Computed values

Calculations on hexagonal Nb$_6$FeBi$_2$ (space group P$\bar{6}$2m) (-1.5% biaxial strain parallel to (11$\bar{2}$0)) with MS-B86bl yield a mean density of states in a window of roughly ±0.2 eV centred on E$_F$ of 0.725 states/eV per atom.

Calculations on La2FeIr4Sn3 (space group P-4m2) (on the lattice of La2FeIr4Ge3) with DFT (r2SCAN) yield a mean density of states in a window of roughly ±0.2 eV centred on E$_F$ of 0.571 states/eV per atom, a near-E$_F$ spin polarization of -23.62 %, an isotropic shear modulus μ (Hill approximation) of 48.18 GPa, a Young's modulus (Voigt–Reuss–Hill average) of 135.6 GPa, a stiffness matrix element C11 of 288.1 GPa and a stiffness matrix element C12 of 198.1 GPa.

With DFT-PBEsol, we obtain for cubic TaPt$_3$ (space group Pm$\bar{3}$m) (-1% biaxial strain parallel to (110)) a mean density of states in a window of roughly ±0.2 eV centred on E$_F$ of 1.214 states/eV per atom, a Fermi velocity averaged over the Fermi surface of 2.595 10⁵ m/s, a strain energy per atom of 3.245 meV/atom and a mean biaxial stress (tension positive) of -3.181 GPa.

Calculations on cubic SrVO$_3$ (space group Pm$\bar{3}$m) (applied [110]–[001] shear of +4.5%) with revTPSS yield a mean density of states in a window of roughly ±0.2 eV centred on E$_F$ of 0.332 states/eV per atom.

With DFT (r2SCAN), we obtain for monoclinic Al$_6$Te$_2$S (space group C2/m) (cell parameters taken from Sc$_6$Te$_2$S) a mean density of states in a window of roughly ±0.2 eV centred on E$_F$ of 0.340 states/eV per atom.

With DFT-PBEsol, we obtain for monoclinic CoNi$_4$Cu$_3$ (space group P2/m) (+1% biaxial strain parallel to (001)) a mean density of states in a window of roughly ±0.2 eV centred on E$_F$ of 1.138 states/eV per atom, a near-E$_F$ spin polarization of -60.46 %, a largest local magnetic moment (spin contribution) of 1.752 Bohr magnetons, a strain energy per atom of 2.616 meV/atom and a mean biaxial stress (tension positive) of 3.891 GPa.

Calculations on orthorhombic LaNi$_4$In (space group Cmmm) with DFT (LDA) yield a mean density of states in a window of roughly ±0.2 eV centred on E$_F$ of 0.636 states/eV per atom.

Calculations on CdO (space group Fm-3m) (-1% biaxial strain in the (110) plane) with WC yield a mean density of states in a window of roughly ±0.2 eV centred on E$_F$ of 0.214 states/eV per atom, a Fermi velocity averaged over the Fermi surface of 2.274 10⁵ m/s, a strain energy per atom of 1.983 meV/atom and a mean biaxial stress (tension positive) of -2.506 GPa.

Calculations on monoclinic cobalt monosilicide (space group C2/m) with hybrid DFT (HSE06) yield a mean density of states in a window of roughly ±0.2 eV centred on E$_F$ of 0.293 states/eV per atom.

With hybrid DFT (HSE06), we obtain for hexagonal ZrCu$_2$Pb (space group P6$_3$/mmc) (cell parameters taken from ZrCu$_2$Sn) a mean density of states in a window of roughly ±0.2 eV centred on E$_F$ of 0.127 states/eV per atom.

With r²SCAN+rVV10, we obtain for trigonal PtSeTe (space group P3m1) a mean density of states in a window of roughly ±0.2 eV centred on E$_F$ of 0.420 states/eV per atom.

With DFT (LDA), we obtain for monoclinic Nb$_4$Ir$_3$Pt (space group P2/m) a mean density of states in a window of roughly ±0.2 eV centred on E$_F$ of 0.810 states/eV per atom.